First-principles data

Within HSE06, a zinc vacancy in zinc telluride (in its lowest form at each charge) (remark: not checked against measurements) is found to have a ΔE_form at ε_vol = -1.5% (hydrostatic), q = -1, EF at VBM of -81 meV, a ΔE_form at ε_vol = +1.5% (hydrostatic), q = -1, EF at VBM of 62 meV, a strain-induced change in formation energy of the defect in charge state -1 with the Fermi level at the valence band maximum, most favourable orientation, (001) biaxial strain of -2% of -229 meV, a ΔE_form (-1% strain, uniaxial stress ∥ [110], q = -1, EF at VBM, most stable orientation) of -104 meV and a ΔE_form (+1% strain, uniaxial stress ∥ [110], q = -1, EF at VBM, most stable orientation) of -21 meV.
A complex of a substitutional beryllium impurity at the aluminum site and a hydrogen interstitial defect in aluminum nitride (in its lowest form at each charge) was studied in HSE06 (remark: the pair may not be bound; not checked against measurements), where its ΔE_form at ε_vol = -1.5% (hydrostatic), q = -2, EF at VBM equals 9 meV, its ΔE_form at ε_vol = +1.5% (hydrostatic), q = -2, EF at VBM equals -17 meV, its change in defect formation energy at -2% biaxial strain in the (001) plane for charge state -2, with the Fermi level at the VBM equals 262 meV, its change in defect formation energy at +2% biaxial strain in the (001) plane for charge state -2, with the Fermi level at the VBM equals -352 meV, its ΔE_form (-1% strain, uniaxial stress ∥ [100], q = -2, EF at VBM, most stable orientation) equals 60 meV and its ΔE_form (+1% strain, uniaxial stress ∥ [100], q = -2, EF at VBM, most stable orientation) equals -64 meV.
A complex of a substitutional titanium impurity at the silicon site and a hydrogen interstitial defect in beta-silicon nitride (in its lowest form at each charge) was studied in HSE06 (remark: the supercell may bias an open shell's anisotropy; not checked against measurements), where its ΔEf (q = 0) at a hydrostatic volume change ΔV/V0 = -1.5% equals 248 meV, its ΔEf (q = 0) at a hydrostatic volume change ΔV/V0 = +1.5% equals -248 meV, its change in defect formation energy at -2% biaxial strain in the (001) plane for charge state 0 equals 371 meV, its change in defect formation energy at +2% biaxial strain in the (001) plane for charge state 0 equals -431 meV, its strain-induced shift in formation energy for the lowest-energy defect orientation, uniaxial stress along [100], -1% strain, q = 0 equals -19 meV and its strain-induced shift in formation energy for the lowest-energy defect orientation, uniaxial stress along [100], +1% strain, q = 0 equals -131 meV.
A complex of a substitutional carbon impurity at the oxygen site and a substitutional lutetium impurity at the hafnium site in monoclinic hafnia [P2_1/c] (in its lowest form at each charge) was studied in HSE06 (remark: the supercell may bias an open shell's anisotropy; not checked against measurements), where its ΔE_form at ε_vol = -1.5% (hydrostatic), q = +2, EF at VBM equals 39 meV, its ΔE_form at ε_vol = +1.5% (hydrostatic), q = +2, EF at VBM equals -76 meV, its change in defect formation energy at -2% biaxial strain in the (001) plane for charge state +2, with the Fermi level at the VBM equals 164 meV, its change in defect formation energy at +2% biaxial strain in the (001) plane for charge state +2, with the Fermi level at the VBM equals -337 meV, its formation energy change ΔE_form at the VBM for defect charge +2 (uniaxial stress ∥ [100], -1% strain) equals 8 meV and its formation energy change ΔE_form at the VBM for defect charge +2 (uniaxial stress ∥ [100], +1% strain) equals -19 meV.
Interstitial Rh in zinc-blende GaAs [F-43m] (in its lowest form at each charge) was studied in HSE06, where its ΔE_form at ε_vol = -1.5% (hydrostatic), q = +1, EF at VBM equals 68 meV, its ΔE_form at ε_vol = +1.5% (hydrostatic), q = +1, EF at VBM equals -63 meV, its strain-induced change in formation energy of the defect in charge state +1 with the Fermi level at the valence band maximum, most favourable orientation, (001) biaxial strain of -2% equals 183 meV, its strain-induced change in formation energy of the defect in charge state +1 with the Fermi level at the valence band maximum, most favourable orientation, (001) biaxial strain of +2% equals 36 meV, its ΔE_form (-1% strain, uniaxial stress ∥ [110], q = +1, EF at VBM, most stable orientation) equals 84 meV and its ΔE_form (+1% strain, uniaxial stress ∥ [110], q = +1, EF at VBM, most stable orientation) equals 9 meV.
A complex of a substitutional silicon impurity at the gallium site and a substitutional zinc impurity at the gallium site in gallium phosphide (in its lowest form at each charge) was studied in HSE06 (remark: not checked against measurements), where its ΔEf (q = 0) at a hydrostatic volume change ΔV/V0 = -1.5% equals -39 meV, its ΔEf (q = 0) at a hydrostatic volume change ΔV/V0 = +1.5% equals 37 meV, its formation energy relative to the unstrained crystal at -2% biaxial strain in the (001) plane, most stable orientation, defect charge 0 equals -67 meV, its formation energy relative to the unstrained crystal at +2% biaxial strain in the (001) plane, most stable orientation, defect charge 0 equals 45 meV, its strain-induced shift in formation energy for the lowest-energy defect orientation, uniaxial stress along [110], -1% strain, q = 0 equals -16 meV and its strain-induced shift in formation energy for the lowest-energy defect orientation, uniaxial stress along [110], +1% strain, q = 0 equals 11 meV.
Within HSE06, a complex of a substitutional magnesium impurity at the hafnium site and a substitutional titanium impurity at the hafnium site in ordered Hf0.5Zr0.5O2 [Pc] (an ordered alloy, in its lowest form at each charge) (remark: not checked against measurements) is found to have a ΔEf (q = 0) at a hydrostatic volume change ΔV/V0 = -1.5% of -55 meV, a ΔEf (q = 0) at a hydrostatic volume change ΔV/V0 = +1.5% of 17 meV, a change in defect formation energy at -2% biaxial strain in the (001) plane for charge state 0 of -179 meV, a change in defect formation energy at +2% biaxial strain in the (001) plane for charge state 0 of -78 meV, a ΔE^f (q = 0, σ ∥ [100], ε = -1%) of -22 meV and a ΔE^f (q = 0, σ ∥ [100], ε = +1%) of -7 meV.
Within HSE06, a complex of a substitutional nitrogen impurity at the oxygen site and a substitutional phosphorus impurity at the silicon site in zircon (ZrSiO4) (in its lowest form at each charge) (remark: the supercell may bias an open shell's anisotropy; not checked against measurements) is found to have a ΔE_form at ε_vol = -1.5% (hydrostatic), q = +1, EF at VBM of 12 meV, a ΔE_form at ε_vol = +1.5% (hydrostatic), q = +1, EF at VBM of -12 meV, a change in defect formation energy at -2% biaxial strain in the (001) plane for charge state +1, with the Fermi level at the VBM of 76 meV, a change in defect formation energy at +2% biaxial strain in the (001) plane for charge state +1, with the Fermi level at the VBM of -72 meV, a ΔE_form (-1% strain, uniaxial stress ∥ [100], q = +1, EF at VBM, most stable orientation) of 4 meV and a ΔE_form (+1% strain, uniaxial stress ∥ [100], q = +1, EF at VBM, most stable orientation) of -32 meV.